With HSE06-D3(BJ)//r2SCAN+rVV10 with a ωB97M-V cluster correction, we obtain for the etch step (*O)2SiF2 + HF(g) → (*O)SiF3 + *OH (HF breaking the Si-O back bond, with a neighbouring group of the surface as the proton's relay; once the site has reacted with 1 HF) on low quartz SiO2(10-10) with 7.6 vicinal silanols per square nanometre (cell area 1.31 nm²) (remark: r2SCAN+rVV10 missed its lab check on barriers) an E_a (from the adsorbed state) of 1.33 eV, a saddle-point energy relative to the separated-reactant asymptote of 0.63 eV and a reverse activation energy of 1.03 eV.
With r2SCAN+rVV10, we obtain for the reaction SiMe3(NHSiMe3) → SiMe3* + NHSiMe3* (dissociative adsorption) on bare TiN(100) (1.16 nm² cell) (remark: this method missed its lab check on barriers; crowded by its periodic images; its electronic state is in doubt) an E_a from the adsorbed state of 0.38 eV, a ΔE_TS with reactants at infinite separation as reference of -0.62 eV, a reverse activation energy of 0.00 eV and a max(E_j − E_i) over all states i and later states j of the reaction path of 0.38 eV.
Calculations on the reaction H2(g) + Cl* → H* + HCl(g) (exchange with a surface group; the molecule's H atom bonds to the surface group's Cl atom, and the rest of the molecule stays on the surface) at a surface Ga atom on GaP(001) in its 2×4 mixed-dimer structure, otherwise bare (with H bound to one P next to the site, in a cell of 2.36 nm²) with RPBE//r2SCAN+rVV10 (remark: not checked against measurements) yield an activation energy E_a measured from the adsorbed state of 1.43 eV, a saddle-point energy relative to the reactant asymptote of 1.44 eV and an E_a,rev, largest minimum-to-saddle rise of 0.52 eV.
Calculations on the reaction MgCp2 → Mg(C5H5)* + C5H5* (dissociative adsorption) on bare p(2×2) reconstruction of Ge(100), dimers buckled (1.28 nm² supercell) with HSE06-D3(BJ)//r2SCAN+rVV10 (remark: r2SCAN+rVV10 missed its lab check on barriers) yield an E_a from an intermediate of 0.52 eV, a ΔE_TS with reactants at infinite separation as reference of -1.00 eV, a reverse reaction barrier measured from an intermediate of 0.45 eV and a max(E_j − E_i) over all states i and later states j of the reaction path of 0.52 eV.
With rev-vdW-DF2//r2SCAN+rVV10, we obtain for the etch step CF4(g) → CF3 (on 3 W) + F (on 1 W) (CF4 breaking its C-F bond) on clean WC(0001) surface with tungsten termination (0.88 nm² supercell) (remark: not checked against measurements) an E_a from the adsorbed state of 1.23 eV, a saddle-point energy relative to the separated reactants of 1.09 eV, a reverse activation energy of 2.41 eV and a largest cumulative energy rise between any state and a later one on the reaction pathway of 1.23 eV.
Calculations on the etch step CF3I(g) → CF3 (on 1 Ga) + I (on 1 Ga), where the CF3 is held only through its F, with no bond from its C to the surface (CF3I breaking its C-I bond) on clean GaN(10-10) (cell area 0.99 nm²) with RPBE//r2SCAN+rVV10 (remark: not checked against measurements) yield an E_a (from the adsorbed state) of 1.35 eV, a saddle-point energy relative to the separated-reactant asymptote of 1.05 eV and an overall forward barrier (maximum energy rise between any two states in reaction order) of 1.46 eV.
With RPBE//r2SCAN+rVV10, we obtain for the etch step *WO + *F → WOF(g) (the W is an adatom, and takes F from the terrace) on W(110) with 0.9 F per nm² on its terrace (1.13 nm² cell) (remark: not checked against measurements; a higher saddle may lie on the way; the saddle may be that of another motion) a barrier height of 0.14 eV and a reverse reaction barrier with the products still adsorbed of 1.16 eV.
Calculations on the reaction SiH4(g) → SiH3* + H* (dissociative adsorption; SiH3 goes to the As atom and H to the Ga atom) at two top atoms that face each other across a trough (bare Ga and bare As) on GaAs(110) surface without adsorbates (1.35 nm² supercell) with HSE06-D3(BJ)//r2SCAN+rVV10 (remark: r2SCAN+rVV10 missed its lab check on barriers) yield an E_a from the adsorbed state of 0.47 eV, a ΔE_TS with reactants at infinite separation as reference of 0.01 eV, a reverse activation energy of 0.43 eV and a max(E_j − E_i) over all states i and later states j of the reaction path of 0.47 eV.